Computed values

PET-OMat-S+D3(BJ) (machine-learned potential) gives tetragonal CsK₂RhO₂ [I4/mmm, #139] ((001)-plane biaxial strain: +2%) a cell volume per atom of 24.0 Å3/atom.
DFT (PBEsol) predicts that rhombohedral GaCoF₆ [R-3, #148] ([0001] axis strained by +1.5%, remaining dimensions unchanged) has a DOS near EF (about ±0.2 eV) of 0.769 states/eV per atom, a spin polarisation in the vicinity of the Fermi level of -100 %, a max. atomic spin moment ms of 3.111 μ_B, a strain energy per atom of 0.540 meV atom⁻¹ and a stress along the uniaxial loading direction (positive for tension) of 1.796 GPa.
DFT (r2SCAN) gives TaCo4Al5 [P4/mmm] (+0.5% biaxial strain in the (001) plane) a cell volume per atom of 12.4 Å3/atom.
r2SCAN+D4 gives monoclinic C₂H₄N₂S₂ [P2₁/c, #14] (under an applied pressure of 4 GPa) (remark: doubtful) an average electron effective mass of 1.87 m₀.